First-principles data

tetragonal Hf$_2$VPt (P4/mmm, #123) was studied in PBEsol, where its energy of formation equals -0.51 eV/atom.